Computed values

- Co2Cu3 [R-3m], double counting: fixed, bands: r2scan, kelvin: 300: r2SCAN+DMFT at 300 K with a fixed double counting, paramagnetic DMFT gap in the paramagnetic phase 0.0 eV, largest long-time local moment (z component, paramagnetic DMFT) 0.42 μ_B, largest instantaneous local magnetic moment along one axis from DMFT 1.53 μ_B
- Sc2WNiOs4B2 [P4/mbm]: DFT-r2SCAN theoretical density 14.05 g/cc, decomposition energy ΔE_d (compound minus competing phases) -36 meV per atom, energy of cohesion 7.08 eV per atom, total DOS at the Fermi energy 0.28 per eV per atom
- TiIrO4 [P2/c]: DFT-r2SCAN maximum on-site magnetic moment 0.36 μ_B, magnetization 0.00 T, abs(P(E_F)) 0.00 %, energy of the lowest non-ferromagnetic order relative to the ferromagnetic state -30 meV per magnetic atom
- triclinic Sc₂ZrO₅ [P1̄]: DFT-r2SCAN magnetic moment per atom 0.00 Bohr magnetons per atom
- hexagonal GeS [P6₃mc]: DFT-r2SCAN magnetic moment per atom 0.00 Bohr magnetons per atom
- beta-Ag₃VO₄: DFT-r2SCAN calculated bandgap 0.81 eV
- HfVPt6 [Fm-3m]: DFT-r2SCAN theoretical density 18.75 g/cc, decomposition energy ΔE_d (compound minus competing phases) 21 meV per atom, energy of cohesion 6.46 eV per atom, total DOS at the Fermi energy 0.61 per eV per atom
- rhombohedral K₂Sn₂O₃ [R3̄m]: DFT-r2SCAN shear modulus 24 GPa, modulus of elasticity 59 GPa
- orthorhombic MoO(OH) [Pmn2₁]: r2SCAN+U formation energy from the elements -1.66 eV per atom
- monoclinic Ca₂MoCu [P2/m]: DFT-r2SCAN theoretical density 3.64 g/cc, decomposition energy ΔE_d (compound minus competing phases) 99 meV per atom, energy of cohesion 3.39 eV per atom, total DOS at the Fermi energy 0.67 per eV per atom
- zinc-blende SrO: DFT-HSE06 calculated smallest direct band-gap energy E_g,dir 4.79 eV; vs expt.: SrO (phase not stated): smallest direct gap 5.79 eV (2 K, at X)
- Sc4Fe3CuSn4 [Pm]: DFT-r2SCAN magnetic moment per atom 0.00 Bohr magnetons per atom
- rhombohedral Ba₂NiIrO₆ [R3̄m]: DFT-r2SCAN V/N 13.6 Å^3/atom
- V2FeIr [Pmmm]: DFT-r2SCAN (remark: the magnetic order is undecided) maximum on-site magnetic moment 3.00 μ_B, magnetization 0.66 T, abs(P(E_F)) 0.00 %, energy of the lowest non-ferromagnetic order relative to the ferromagnetic state 0.0 meV per magnetic atom
- orthorhombic CrSBr [Pmmn]: r2SCAN+rVV10 formation energy from the elements -1.07 eV per atom
- tetragonal NaBiCu₂F₈ [I422]: r2SCAN+U magnetic moment per atom 0.00 Bohr magnetons per atom
- inverse perovskite Ca₃SnO: r2SCAN+rVV10 shear modulus 53 GPa, modulus of elasticity 124 GPa
- monoclinic MoCr₂Al₈(112) surface [C2/m]: DFT-r2SCAN surface energy σ 1.49 J/m2
- monoclinic BaIn₂ZrSe₆ [C2/m]: DFT-r2SCAN magnetic moment per atom 0.00 Bohr magnetons per atom
- LiMn2N3 [R-3m]: DFT-r2SCAN maximum on-site magnetic moment 2.01 μ_B, magnetization 0.00 T, abs(P(E_F)) 0.00 %, energy of the lowest non-ferromagnetic order relative to the ferromagnetic state -184 meV per magnetic atom
- orthorhombic Hf₃B [Pmc2₁]: DFT-r2SCAN calculated bandgap 0.00 eV
- BaPtTe2 [Cmcm]: DFT-r2SCAN magnetic moment per atom 0.00 Bohr magnetons per atom
- tetragonal In₂SnTe [I4̄2d]: DFT-HSE06 calculated bandgap 0.32 eV
- ScGaO [Pc]: DFT-r2SCAN formation energy from the elements -2.28 eV per atom